With rev-vdW-DF2, we obtain for an ordered monolayer of the carboxylic acid C12H24O3 (R-COOH → RCOO* + H*, R = 11-hydroxyundecyl, H* on a surface anion) on unmodified HfO2(-111) in the monoclinic phase (remark: this kind of calculation missed its lab check) a packing density with the lowest energy per molecule (out of 2.29 and 4.58) of 2.29 molecules/nm². Calculations on an ordered monolayer of the phosphonic acid C11H26NO3P (R-PO(OH)2 → RPO3H* + ½ H2, R = 11-aminoundecyl) on clean copper (111) surface with optB88-vdW on rev-vdW-DF2 geometries (remark: this kind of calculation missed its lab check) yield a packing density with the lowest energy per molecule (out of 3.64, 4.55 and 5.21) of 4.55 molecules/nm². With rev-vdW-DF2, we obtain for an ordered monolayer of the thiol C11H22S (R-SH → RS* + H*, R = undec-10-enyl, H* on a surface anion) on pristine α-Al2O3(0001) (remark: this kind of calculation missed its lab check) a packing density with the lowest energy per molecule (out of 2.56, 3.41 and 5.11) of 2.56 molecules/nm².